DFT results

With r2SCAN, we obtain for SrZnPtO4 in P2/m an E_form of -1.63 eV atom⁻¹.
With HSE06, we obtain for SrNi2Si in Pmmn an E_form of -0.51 eV atom⁻¹.
Calculations on AlSiP in P3m1 with PBEsol yield an E_form of -0.33 eV atom⁻¹.
With r2SCAN, we obtain for CaMg3O4 in Cmmm an E_form of -2.94 eV atom⁻¹.